DFT results

1. Ge₃Pb₂Te₅ [R3m]: DFT-HSE06 theoretical least direct gap 1.13 eV
2. Na₂NiO₄Pb [C2/c], temperature: 300: Boltzmann equation in r2SCAN+U mean width of the phonons, as a share of their frequency, in r2SCAN+U at 300 K 2.7 %, share of the lattice thermal conductivity that is tunnelling between modes at 300 K by the Boltzmann equation in r2SCAN+U 9.57 %
3. NaGaAs4 [Pnma]: r2SCAN+rVV10 shear modulus 24 GPa, Young's modulus 60 GPa
4. AgO [P2/c], (001) surface: DFT-r2SCAN work function 5.7 eV
5. Hg₂In₆P₅S₄Zn [I-4m2]: r2SCAN+rVV10 formation energy -0.4 eV/atom
6. SeTaW [P4/nmm]: optB86b-vdW volume 18 Å³/atom
7. AlGe₃Ru₄ (1 0 3) [P4/mmm]: DFT-r2SCAN work function 4.6 eV
8. LiSbSr (1 0 0) [Pnma]: r2SCAN+rVV10 surface energy 0.8 J/m2
9. Ag₃PSe₄ [Pmn2₁]: DFT-HSE06 net magnetic moment 0.0 μB/atom
10. AgO₆PbVZr [R3m]: DFT-r2SCAN electronic permittivity by r2SCAN 6.38
11. Ra8Hg4Sn3Bi [P4/mmm]: linear response in r2SCAN electron-phonon coupling λ in r2SCAN 0.63
12. Ir₂O₆Ru [P4₂/mnm]: DFT-r2SCAN net magnetic moment 0.0 μB/atom
13. Sn₃Te₅Zn₂ [R3m]: HSE06+D3 theoretical band gap 0.6 eV
14. Ir3Ge2 [P-3m1]: DFT-r2SCAN shear modulus 75 GPa, Young's modulus 203 GPa
15. Cu₃Na₆O₁₂SnTi₂ [C2/m]: r2SCANh (remark: the magnetic order is undecided) net magnetic moment 0.0 μB/atom
16. Ba₁₁FH₂₄KO₃Ru₄ [Pm]: DFT-r2SCAN volume 15 Å³/atom
17. Ca₂S₉Sc₆ [P-31m]: r2SCAN+rVV10 bulk modulus 80 GPa
18. MoO3 [P63/m], temperature: 300: r2SCAN+U lattice thermal conductivity in its best direction at 300 K by the Boltzmann equation in r2SCAN+U 9.29 W/(m K), mean lattice thermal conductivity with one isotope of each element at 300 K by the Boltzmann equation in r2SCAN+U 4.25 W/(m K), share of the heat-carrying phonons' scattering that is by four-phonon collisions at 300 K by the Boltzmann equation in r2SCAN+U 15.5 %, free path beyond which half of the heat is carried at 300 K by the Boltzmann equation in r2SCAN+U 26.0 nm, lattice thermal conductivity along a at 300 K by the Boltzmann equation in r2SCAN+U 1.64 W/(m K), lattice thermal conductivity along b at 300 K by the Boltzmann equation in r2SCAN+U 1.64 W/(m K)
19. Ba2Ta5Nb10O32 [R3], gap: own, wavelength: 248, period: 100, width: 30, height: 150: r2SCAN, with independent particles film's refractive index n at 248 nm 2.99, film's extinction coefficient k at 248 nm 1.40
20. β-bismuth sesquioxide: r2SCAN+rVV10 shear modulus 34 GPa, Young's modulus 80 GPa; vs lab value: Bi2O3 (β (tetragonal)): Young's modulus 90 GPa (490 nm film on fused quartz, (021) oriented, nanoindentation)
21. Ge3Se2 [P-3m1]: DFT-HSE06 theoretical band gap 0.0 eV
22. AgHg₃NbO₁₂Ti₃ [R3]: r2SCANh net magnetic moment 0.0 μB/atom
23. Al₂FeN₃ [I-4m2], temperature: 300: DFT-r2SCAN (remark: without scattering by spins) lattice thermal conductivity in its best direction at 300 K by the Boltzmann equation in r2SCAN 140.83 W/(m K), mean lattice thermal conductivity with one isotope of each element at 300 K by the Boltzmann equation in r2SCAN 126.91 W/(m K), lattice thermal conductivity along a at 300 K by the Boltzmann equation in r2SCAN 140.83 W/(m K), lattice thermal conductivity along b at 300 K by the Boltzmann equation in r2SCAN 140.83 W/(m K), lattice thermal conductivity along c at 300 K by the Boltzmann equation in r2SCAN 92.80 W/(m K)
24. β-Ta [P42/mnm]: DFT-r2SCAN density 16.30 g/cm³, energy above competing phases -10 meV/atom, cohesive energy 7.97 eV/atom, states at Fermi level 0.69 per eV per atom; vs lab value: density 16.326 g/cm³ (β); Ta (Im-3m): cohesive energy 780.5 kJ/mol, or 8.089 eV per atom